{"formula": "ferroelectric orthorhombic HfO2", "case": "H-Sr pair (H(i)–Sr(Hf))", "xc": "HSE06", "remark": "the host may rearrange around Sr_Hf–H_i(+1)", "binding energy (positive if they attract) (Sr_Hf(0) + H_i(+1) → Sr_Hf–H_i(+1)) [eV]": 0.24}
{"formula": "monoclinic ZrO2", "sg": "P21/c", "case": "zirconium–oxygen divacancy (V(Zr)–V(O))", "xc": "r2SCAN", "remark": "the host may rearrange around v_O–v_Zr(0); the host may rearrange around v_Zr(-2); v_Zr can rearrange into a lower defect", "binding energy (positive if they attract) (v_O(+2) + v_Zr(-2) → v_O–v_Zr(0)) [eV]": 2.38}